Computed values

Crystal  Case  Theory  Remark  log10 of the site-normalized net reaction rate in s⁻¹ at 150 °C, with competing channels neglected  log10 of the site-normalized net reaction rate in s⁻¹ at 250 °C, with competing channels neglected  log10 of the site-normalized net reaction rate in s⁻¹ at 350 °C, with competing channels neglected
a-Si3N4 with 4.3 NH2/nm² and 4.3 NH/nm²  reaction [C6H3N3]H* + RuO4 → [C6H3N3]ORuO2(OH)* at a full inhibitor layer of benzotriazole (bound by benzotriazole + NH2* → C6H4N3* + NH3; 3.4 per nm²), lateral cell area 1.16 nm², under 10 Pa of gas  transition-state theory on optB88-vdW//r²SCAN+rVV10  not checked against measurements; its edge-sharing tetrahedra may be unusually reactive; one patch of a glass that a learned potential made; the slab has a lower form; with estimated vibrations  -2.1  -1.7  -1.8